With GGA-PBEsol, we obtain for S incorporated on the N sublattice (site 3 of 4) in Hf₂CN [Pmm2] (site fraction 1/8) a D(E) averaged from about 0.4 eV below to about 0.4 eV above EF of 0.213 states/eV per atom. With r²SCAN+rVV10, we obtain for Co incorporated on the Hg sublattice in cinnabar-type mercury telluride (site fraction 1/12) a M_tot per cell of 3 μ_B and a maximum site-projected spin moment of 2.340 μ_B.